DFT results

We ran LDA on Te2AsPSe [C2/m, no. 12] and found that its heat of formation is 0.00 eV per atom. We ran SCAN on YPt2In [Fm-3m, no. 225] (remark: doubtful: it includes the strain energy of another functional's geometry) and found that its heat of formation is -1.06 eV per atom. When LaY3Fe4C4 [I4mm, no. 107] is calculated with HSE06, the heat of formation is 0.22 eV per atom. We ran r2SCAN+SOC on CaAgIn2 [Cmcm, no. 63] (remark: doubtful: it includes the strain energy of another functional's geometry) and found that its heat of formation is -0.44 eV per atom. We ran PET-MAD-S 1.6 (machine-learned potential) on Be4Te3Se [Amm2, no. 38] and found that its heat of formation is -0.50 eV per atom. When Ni3Si [I4/mmm, no. 139] is calculated with r2SCAN, the heat of formation is -0.39 eV per atom. Experiment gives Ni3Si (Pm-3m) a formation enthalpy of -35.5 kcal/mol (298 K). When Sc3BiAs4O16 [P2, no. 3] is calculated with HSE06, the heat of formation is -2.02 eV per atom. When Ag3TaSe2Te2 [Cmm2, no. 35] is calculated with r2SCAN, the heat of formation is -0.39 eV per atom. When CsRbAuCl [F-43m, no. 216] is calculated with HSE06, the heat of formation is -1.09 eV per atom. We ran r2SCAN on Co4Pd [Immm, no. 71] and found that its heat of formation is 0.02 eV per atom. When LaNiSiN [P4/nmm] is calculated with TPSS (remark: doubtful: it includes the strain energy of another functional's geometry), the heat of formation is -1.11 eV per atom. When InAlWO6 [P-31c, no. 163] is calculated with r2SCAN, the heat of formation is -2.45 eV per atom. When Ti4TaNbMo6 [Cm] is calculated with rVV10 (remark: doubtful: it includes the strain energy of another functional's geometry), the heat of formation is -0.10 eV per atom. When AlIn2Se2S2 [C2/m, no. 12] is calculated with RPA@r2SCAN, the heat of formation is -0.75 eV per atom. We ran OFR2 on LaInSi [Pmmm, no. 47] (remark: doubtful: it includes the strain energy of another functional's geometry) and found that its heat of formation is -0.59 eV per atom. When Mg2NiAu [Fm-3m] is calculated with HSE06 (remark: doubtful: it includes the strain energy of another functional's geometry), the heat of formation is -0.37 eV per atom.